DFT results

crystal	case	theory	remark	net spin on all the Ir atoms [electrons]	net spin on all the N atoms [electrons]	net spin on all the Si atoms [electrons]
beta-Si3N4	Ir_i, roughly C_3h geometry, net charge -2, spin-1/2 state	r2SCAN on HSE06 geometries	this charge is never the stable one	0.36	0.50	0.14